Calculated properties

GeSb₂Se₄ (R3m), arsenic dopant on a selenium site (As_Se) (next to 6 Sb), 1 of 16 replaced | rev-vdW-DF2 (remark: doubtful) | substitution energy 0.9 eV
Mg₃Ni₂₀B₆ (Fm3̄m), cobalt dopant on a nickel site (Co_Ni) (14-fold site), 1 of 20 replaced | SevenNet-l3i5 (machine-learned potential) | substitution energy 0.3 eV
Cd2PCl (R3m), Se substituting for Cl, under +2.4% of biaxial strain in the (0001) plane (on the ordered crystal's own axes), 1 in 7 | PW91 (remark: doubtful: it includes the strain energy of another functional's geometry) | substitution energy 0.1 eV
InAl₂As₃ (C222), phosphorus dopant on an arsenic site (P_As) (next to 3 Al and 1 In), 1 of 12 replaced | PBEsol | substitution energy -0.2 eV
Mo₄SeTe₇ (P3m1), iodine dopant on a tellurium site (I_Te) (site 3 of 7), 1 of 21 replaced | r²SCAN (remark: doubtful: it includes the strain energy of another functional's geometry) | substitution energy 1.0 eV
W₃MoS₈ (Pmm2), phosphorus dopant on a sulfur site (P_S) (site 2 of 4), 1 of 16 replaced | SevenNet-0+D3(BJ) (machine-learned potential) | substitution energy 1.0 eV
LaCoCuSi₂ (I4̄m2), zinc dopant on a cobalt site (Zn_Co), 1 of 5 replaced | LDA (remark: doubtful: it includes the strain energy of another functional's geometry) | substitution energy -0.2 eV
B20 CoGe (P2₁3), tin dopant on a germanium site (Sn_Ge), 1 of 16 replaced | PBEsol | substitution energy 0.9 eV
LiF (Fm3̄m), oxygen dopant on a fluorine site (O_F), 1 of 16 replaced | PBEsol | substitution energy 4.6 eV
B2 ScAl (Pm3̄m), tantalum dopant on a scandium site (Ta_Sc), 1 of 16 replaced | PET-MAD-S 1.6 (machine-learned potential) | substitution energy 1.3 eV
Al3NP2 (C222), C substituting for N, 1 in 4 | PBEsol | substitution energy 2.9 eV
Heusler MnFe₂Al, molybdenum dopant on an iron site (Mo_Fe), 1 of 16 replaced | PET-OMat-S (machine-learned potential) (remark: not the ground state) | substitution energy 0.9 eV